HSE06 run on ordered HgS₀.₅Se₀.₅(112̄0) surface (space group P3m1), 8.5 Å film finished: electron affinity = 4.40 eV